Computed values

r2SCAN + spin-orbit coupling run on Hf3O3N2 (space group Cm), n-type conduction finished: (PF/τ)_max (300 K) = 10 ×10¹⁰ W/(m K² s), (PF/τ)_max (600 K) = 20 ×10¹⁰ W/(m K² s), (PF/τ)_max (900 K) = 28 ×10¹⁰ W/(m K² s)
r2SCAN and r2SCAN+rVV10 run on In2Se2S (space group I41md) (remark: signs depend on the cell's orientation) finished: lattice-mediated part of the Pockels coefficient r33 = -0.67 pm/V, lattice-mediated part of the Pockels coefficient r13 = 0.07 pm/V, lattice-mediated part of the Pockels coefficient r51 = -0.97 pm/V